Calculations on MgCu2 (space group P63/mmc) with r²SCAN yield a density of 5.97 g/cm³, a cohesive energy of 3.29 eV/atom and a states at Fermi level of 0.342 per eV per atom. In the lab, MgCu2 (Fd-3m) shows a density of 5.7924 g/cm³ (single crystal, 200 K).
With r²SCAN, we obtain for MnCo4Ga5 (space group P4/mmm) a density of 8.79 g/cm³, an energy above competing phases of 33 meV/atom, a cohesive energy of 3.81 eV/atom and a states at Fermi level of 0.36 per eV per atom.
With r²SCAN, we obtain for Zr3O (space group R-3c, #167) a density of 6.68 g/cm³, an energy above competing phases of -13 meV/atom, a cohesive energy of 6.50 eV/atom and a states at Fermi level of 0.34 per eV per atom.
With r²SCAN, we obtain for Ce3Cu4Ge4 (space group Immm, #71) a density of 7.72 g/cm³, an energy above competing phases of 24 meV/atom, a cohesive energy of 4.52 eV/atom and a states at Fermi level of 0.65 per eV per atom.
Calculations on Sr2AlO3F (space group P4/nmm) with r²SCAN yield a density of 4.88 g/cm³, an energy above competing phases of 17 meV/atom and a cohesive energy of 5.80 eV/atom.
With r2SCAN+U, we obtain for Ba3BiCr4(PO4)8 (space group P1, #1) a density of 4.18 g/cm³ and an energy above competing phases of 22 meV/atom.
Calculations on GdPd2Ga (space group Pnma) with r²SCAN yield a density of 9.88 g/cm³, an energy above competing phases of -16 meV/atom, a cohesive energy of 4.65 eV/atom and a states at Fermi level of 0.52 per eV per atom.
With GGA-PBEsol, we obtain for Ta4SiC2 (space group Cmcm) a density of 13.89 g/cm³, an energy above competing phases of 59 meV/atom and a states at Fermi level of 0.32 per eV per atom.
Calculations on CaCu5-type ThNi5 with r²SCAN yield a density of 10.60 g/cm³, an energy above competing phases of -55 meV/atom, a cohesive energy of 5.23 eV/atom and a states at Fermi level of 0.78 per eV per atom.
With r²SCAN, we obtain for Sm3InS6 (space group Pnnm) a density of 5.63 g/cm³ and an energy above competing phases of -14 meV/atom.
Calculations on Dy4NiGa12 (space group Im-3m, #229) with r²SCAN yield a density of 8.36 g/cm³, an energy above competing phases of 14 meV/atom and a states at Fermi level of 0.17 per eV per atom.
Calculations on Rh2CdGa (space group P4/mmm, #123) with r²SCAN yield a density of 10.84 g/cm³, an energy above competing phases of -18 meV/atom, a cohesive energy of 4.21 eV/atom and a states at Fermi level of 0.32 per eV per atom.